Computed values

With PBEsol, we obtain for a neutral Mg vacancy (site 1 of 3) in Mg3Cd3S4Te2 [Pm] (24-atom cell, from the pure elements) a defect formation energy of 4.45 eV. Calculations on a neutral Ge interstitial in Sr2Cu4GeP3 [P-4m2] (40-atom cell, from the pure elements) with PBEsol yield a defect formation energy of 3.35 eV. Calculations on a neutral cobalt vacancy (site 4 of 4) in Pt2Co4TaTi [#25] (32-atom cell, μ_i = μ_i(pure element)) with PET-OMat-S (machine-learned potential) yield a defect formation energy of 1.44 eV. With r2SCAN+SOC, we obtain for a neutral aluminum vacancy (next to 2 Al and 8 Mg) in Al3Mg9Ba [#2] (26-atom cell, μ_i = μ_i(pure element)) (remark: doubtful: it includes the strain energy of another functional's geometry) a defect formation energy of 0.92 eV. Calculations on a neutral silver vacancy in AgPd2Ca3 [#123] (24-atom cell, μ_i = μ_i(pure element)) with HSE06 (remark: doubtful: it includes the strain energy of another functional's geometry) yield a defect formation energy of 0.63 eV. With LDA, we obtain for a neutral chlorine vacancy (site 2 of 2) in In2LaKCl6 [#146] (30-atom cell, μ_i = μ_i(pure element)) (remark: doubtful: it includes the strain energy of another functional's geometry) a defect formation energy of 4.18 eV. Calculations on a neutral arsenic vacancy in In2CuAsTe2 [#119] (30-atom cell, μ_i = μ_i(pure element)) with PET-OMAD-S (machine-learned potential) yield a defect formation energy of 2.08 eV. Calculations on a neutral calcium vacancy (12-fold site) in Al2Ga4Ca3 [#12] (27-atom cell, μ_i = μ_i(pure element)) with r²SCAN yield a defect formation energy of 2.72 eV. With BEEF-vdW, we obtain for a neutral Pd-on-Cu antisite in PdCuSn4 [Fmmm] (24-atom cell, from the pure elements) (remark: doubtful: it includes the strain energy of another functional's geometry) a defect formation energy of -1.09 eV. Calculations on a neutral interstitial oxygen atom in Ga2BaSi2 [#63] (30-atom cell, μ_i = μ_i(pure element)) with r2SCAN+rVV10 yield a defect formation energy of -3.72 eV. With optB88-vdW, we obtain for a neutral interstitial hydrogen atom in SnSi13 [#119] (28-atom cell, Sn-rich growth conditions) (remark: doubtful: it includes the strain energy of another functional's geometry) a defect formation energy of 1.49 eV. With r2SCAN+D3(BJ), we obtain for a neutral B interstitial in Mg3Y3AuAgCu [P3] (27-atom cell, from the pure elements) a defect formation energy of 0.85 eV. With PBEsol, we obtain for a neutral S vacancy in Ca4Sb2S [I-42d] (28-atom cell, from the pure elements) a defect formation energy of 4.33 eV. With LDA, we obtain for a neutral indium interstitial in ordered In0.75Al0.25As [#115] (32-atom cell, μ_i = μ_i(pure element)) (remark: doubtful: it includes the strain energy of another functional's geometry) a defect formation energy of 2.50 eV. With LDA, we obtain for a neutral nitrogen vacancy (site 3 of 5) in ordered In0.8Ga0.2N [#160] (30-atom cell, μ_i = μ_i(pure element)) (remark: doubtful: it includes the strain energy of another functional's geometry) a defect formation energy of 1.89 eV. With SCAN+rVV10, we obtain for a neutral ruthenium vacancy in RuBa2N2 [#139] (25-atom cell, μ_i = μ_i(pure element)) (remark: doubtful: it includes the strain energy of another functional's geometry) a defect formation energy of 1.85 eV. Calculations on a neutral indium vacancy (next to 4 Ag and 4 In) in In3Ag8Sr3 [#12] (28-atom cell, μ_i = μ_i(pure element)) with HSE06 (remark: doubtful: it includes the strain energy of another functional's geometry) yield a defect formation energy of 0.77 eV. Calculations on a neutral Al vacancy (site 5 of 6) in Al3As2Sb [P1] (24-atom cell, from the pure elements) with LDA (remark: doubtful: it includes the strain energy of another functional's geometry) yield a defect formation energy of 3.88 eV. With PBEsol, we obtain for a neutral gallium vacancy in ordered In0.25Ga0.25Al0.5N [#121] (32-atom cell, μ_i = μ_i(pure element)) a defect formation energy of 7.54 eV. Calculations on neutral germanium on the lead site in PbGe2Br6 [#166] (36-atom cell, μ_i = μ_i(pure element)) with vdW-DF-C09 (remark: doubtful: it includes the strain energy of another functional's geometry) yield a defect formation energy of 0.94 eV. With PET-OMat-S (machine-learned potential), we obtain for a neutral Cu interstitial in CdSn3Se4 [R-3m] (32-atom cell, from the pure elements) a defect formation energy of 0.75 eV. Calculations on neutral aluminum on the manganese site in Al8Mn4Sc [#139] (26-atom cell, μ_i = μ_i(pure element)) with rSCAN (remark: doubtful: it includes the strain energy of another functional's geometry) yield a defect formation energy of 0.03 eV. Calculations on a neutral magnesium vacancy (next to 2 Ga and 10 Mg) in GaCrMg14 [#187] (32-atom cell, μ_i = μ_i(pure element)) with HSE06 (remark: doubtful: it includes the strain energy of another functional's geometry) yield a defect formation energy of 0.92 eV. With HSE06, we obtain for a neutral S vacancy (site 1 of 5) in Cd8S7Se [Pmm2] (32-atom cell, from the pure elements) (remark: doubtful: it includes the strain energy of another functional's geometry) a defect formation energy of 3.26 eV. With PBEsol, we obtain for a neutral oxygen interstitial in IrMgO4 [#14] (24-atom cell, μ_i = μ_i(pure element)) a defect formation energy of 1.58 eV. With r²SCAN, we obtain for a neutral Mg-on-Mo antisite in MgMo2Si2 [P4/mbm] (30-atom cell, from the pure elements) a defect formation energy of 2.19 eV. With PBEsol, we obtain for a neutral palladium vacancy in CuPdPtFe [#119] (32-atom cell, μ_i = μ_i(pure element)) a defect formation energy of 2.03 eV. With r2SCAN+SOC, we obtain for a neutral phosphorus vacancy (site 1 of 5) in In7P5As2 [#1] (28-atom cell, μ_i = μ_i(pure element)) (remark: doubtful: it includes the strain energy of another functional's geometry) a defect formation energy of 2.90 eV. With r²SCAN, we obtain for a neutral Mg-on-Co antisite in Mg2CoAl3 [P63/mmc] (36-atom cell, from the pure elements) a defect formation energy of 1.25 eV. Calculations on neutral sulfur on the selenium site (site 1 of 7) in ordered Cd0.75Zn0.25S0.125Se0.875 [#156] (48-atom cell, μ_i = μ_i(pure element)) with PBEsol yield a defect formation energy of -0.05 eV. Calculations on a neutral In-on-Al antisite in InGa2AlSb4 [I-42m] (32-atom cell, from the pure elements) with optB88-vdW (remark: doubtful: it includes the strain energy of another functional's geometry) yield a defect formation energy of 0.52 eV. With r²SCAN, we obtain for a neutral magnesium vacancy in CuAg5Mg2 [#55] (32-atom cell, μ_i = μ_i(pure element)) a defect formation energy of 1.30 eV.